When Zn on Si's site next to a vacancy of Si in diamond cubic Si (Fd-3m) (charge -2, spin 1, about C3v symmetry, nucleus: Si with 4 Si at 2.35 to 2.37 Å, 2.37 Å from the atom with the most spin, mean of 6 alike) is calculated with DD-PBE0 on HSE06 geometries (remark: rough, as it's sensitive to the k-mesh; the isotropic part lacks core polarization), the Fermi-contact hyperfine coupling a for silicon-29 is -7.13 MHz and the anisotropic ²⁹Si hyperfine constant b (A∥ = a + 2b) is -2.04 MHz.
When a defect pair of a Si monovacancy and a C monovacancy in 4H-SiC (P6<sub>3</sub>mc, No. 186) (4H polytype, charge +1, spin 3/2, on the hexagonal site of C and the hexagonal site of Si, about C3v symmetry, nucleus: Si with 4 C at 1.85 to 1.89 Å, 1.85 Å from the atom with the most spin, mean of 3 alike) is calculated with HSE06 (remark: a state with opposed spins is lower; not HSE06's ground state; the isotropic part lacks core polarization), the Fermi-contact hyperfine coupling a for silicon-29 is 10.5 MHz and the anisotropic ²⁹Si hyperfine constant b (A∥ = a + 2b) is 0.09 MHz.
When C on Si's site next to O on N's site in beta-Si3N4 (P63/m) (charge 0, spin 1/2, on the N site with 3 Si at a mean 1.73 Å, about Cs symmetry, nucleus: Si with 4 N at 1.73 to 1.74 Å, 4.68 Å from the atom with the most spin, mean of 2 alike) is calculated with PBEsol on HSE06 geometries (remark: the isotropic part lacks core polarization), the Fermi-contact hyperfine coupling a for silicon-29 is -7.54 MHz and the anisotropic ²⁹Si hyperfine constant b (A∥ = a + 2b) is 0.13 MHz.